r²SCAN run on silicon-doped cubic SrTiO3 (space group Pm-3m), 3.7% Ti-site substitution, 6.2×10²⁰ cm⁻³, periodic dopants in charge state q = 0, undoped lattice parameters from r2SCAN, w/o SOC (remark: not checked against measurements) finished: number of free carriers per dopant atom in the host bands = 0.00
HSE06 on r²SCAN geometries run on Zn2SnO4 (P4122):W_Sn 12.5%, 1.5×10²¹ cm⁻³, periodic dopants in charge state q = 0, undoped lattice parameters from r2SCAN, w/o SOC (remark: not checked against measurements; one dopant per cell can't show mixed charge states) finished: number of free carriers per dopant atom in the host bands = 0.00
LAK on r²SCAN geometries run on rutile GeO2 (P42/mnm) with W/(W+Ge) = 4.17% (1.5×10²¹ cm⁻³), periodic array of neutral dopants, undoped r2SCAN lattice, site symmetry mmm, no SOC (remark: not checked against measurements; another form is close in energy, and other methods may prefer it; one dopant per cell can't show mixed charge states) finished: number of free carriers per dopant atom in the host bands = 0.00